loss of one H atom from adsorbed CH3CHNCH3 to the Co/Si-terminated CoSi2(110) surface, leaving CH3CNCH3* and H*
functional: rev-vdW-DF2
remark: not checked against measurements
reaction energy for separately adsorbed reactants and products: -0.12 eV

reaction Al(EtCp)(CH3)2* → Al(CH3)2* + (EtCp)* on Al-terminated Ni2Al3(10-11)
functional: r2SCAN+rVV10//rev-vdW-DF2
remark: this method puts whole depositions too far uphill; an adsorbate's ring lies on the surface, and has nearly left its metal
reaction energy for separately adsorbed reactants and products: -0.51 eV

non-crystalline Si4O5N2, reaction Si-O + HCl → Si-Cl + H-O of one molecule with one Si-O bond, at one 1.64 Å bond picked as typical, with the attacked Si bonded to 3 O and 1 N, and the leaving O to 2 Si at an angle of 117° to the bond
functional: rev-vdW-DF2 on r2SCAN+rVV10 geometries
remark: the same calculation in r2SCAN+rVV10 missed its lab check on reaction energies; a learned potential made the glass
energy of reaction from the separated gas molecule and glass, negative when energetically favored: 1.25 eV

reaction Ti(CH3)(Cp)* → Ti(CH3)* + (Cp)* on Si/Ti-terminated C54-TiSi2(131) (axes a < b < c)
functional: optB88-vdW//rev-vdW-DF2
remark: this method puts whole depositions too far uphill
reaction energy for separately adsorbed reactants and products: 0.89 eV

hydroxylated monoclinic ZrO2(001), with 7.5 bridging OH per nm², reaction O-H* + SiH3(NiPr2) → O-SiH3* + HNiPr2 (first ligand exchange), 1.07 nm² cell
functional: HSE06-D3(BJ)//r2SCAN+rVV10
remark: not checked against measurements
reaction energy from separated reactants to separated products at the most favorable site found: -0.99 eV

hydroxylated m-HfO2(001) with 7.6 bridging OH per nm², reaction O-TaCl4* + H2O → O-TaCl3(OH)* + HCl (co-reactant's ligand exchange; following O-H* + TaCl5 → O-TaCl4* + HCl; the grafted Ta is bonded to two O of the surface), 1.06 nm² cell
functional: r2SCAN+rVV10
remark: not checked against measurements; other bonds change too
reaction energy from separated reactants to separated products: 0.23 eV

reaction H2O* → OH* + H* on Si-terminated IrSi(011) (axes b < a < c) precovered with 5.1 OH per nm², 1.57 nm² cell
functional: optB88-vdW//rev-vdW-DF2
remark: not checked against measurements; the layer rearranges into a higher form than its reference, and a lower one may exist
reaction energy for separately adsorbed reactants and products: 0.09 eV

amorphous Ta2O5 surface with a coverage of 4.7 OH/nm², etch step *Ta + *OH + HF(g) → *Ta-F + H2O(g) (HF turning OH into H2O), at a site with one Ta that starts bonded to O at 1.90, O at 1.90, O at 1.90, O at 2.04, O at 2.09 and O at 2.10 Å, 1.27 nm² cell
functional: r2SCAN+rVV10
remark: not checked against measurements; one patch of a glass that a learned potential made; the surface is metastable, as it has a lower form
reaction energy from separated reactants to separated products: 0.41 eV
reaction energy from separated reactants to separated products at the most favorable site found: -0.57 eV
reaction energy ΔEr (free reactants to adsorbed products, desorption excluded): -0.91 eV

otherwise clean Si(001)-2×1, with one P atom in the nearest like top site that isn't bonded to the site, reaction SiH2Cl* → SiHCl* + H* (decomposition of an adsorbed fragment; the group's H moves to a surface Si atom that is three or more bonds from its site, and its Si atom bonds to a surface Si atom that is two bonds from its site) at the two atoms of one dimer (Si-SiH2Cl and Si-Cl), 2.36 nm² cell
functional: RPBE//r2SCAN+rVV10
remark: not checked against measurements; a bare dimer is flat rather than buckled in some state; the reference surface relaxed to a lower form
ΔE to the best-site product found: -0.79 eV

reaction Ti(NH3)CpCl* → Ti(NH3)(Cp)* + Cl* on N/Ti-terminated TiN(100)
functional: rev-vdW-DF2
remark: this method puts whole depositions too far uphill
reaction energy for separately adsorbed reactants and products: 0.82 eV

bond-breaking step SiH4* → SiH3* + H* on chlorine-precovered ruthenium (0001), 6.9 Cl nm⁻², 1.02 nm² cell
functional: rev-vdW-DF2
remark: not checked against measurements; it may split as it lands
reaction energy for separately adsorbed reactants and products: -0.25 eV

reaction step from MoO2I2* and BH2* to MoO2I* and BH2I* on the Mo(111) facet
functional: r2SCAN+rVV10//rev-vdW-DF2
remark: this method puts whole depositions too far uphill; a bond is so stretched that an adsorbate may be little more than its pieces; a pose with a barely broken bond is lower
reaction energy for separately adsorbed reactants and products: 4.04 eV

cyclo[C(CH2CO)CHCHCHCH]* → cyclo[C(CH2)CHCHCHCH]* + CO* on the Ir(100) surface
functional: RPBE//rev-vdW-DF2
remark: not checked against measurements
reaction energy for separately adsorbed reactants and products: -1.27 eV

reaction Zr(CH3O)(MeCp)2(CH3)* → Zr(cyclo[C(CH3)CHCCHCH])(CH3O)(MeCp)(CH3)* + H* on Al-terminated D023-ZrAl3(110)
functional: rev-vdW-DF2
remark: this method puts whole depositions too far uphill
reaction energy for separately adsorbed reactants and products: -0.37 eV

loss of one Cl atom from adsorbed Al(C2H5)Cl to the Al/Ru-terminated RuAl(110) surface, leaving Al(C2H5)* and Cl*
functional: optB88-vdW//rev-vdW-DF2
remark: this method puts whole depositions too far uphill
reaction energy for separately adsorbed reactants and products: 0.01 eV

SiO2(101) surface in the α-cristobalite phase with a silanol number of 4.9 OH/nm² (single silanols), etch step (*NH)Si(CH3)3 + HF(g) + H2O(g) → *NH2 + H2O(g) + SiF(CH3)3(g) (HF breaking the last Si-N back bond, with H2O as the proton's relay), 1.63 nm² cell
functional: HSE06-D3(BJ)//r2SCAN+rVV10 with a ωB97M-V cluster correction
remark: not checked against measurements
reaction energy from separated reactants to separated products: -0.42 eV
reaction energy ΔEr (free reactants to adsorbed products, desorption excluded): -1.62 eV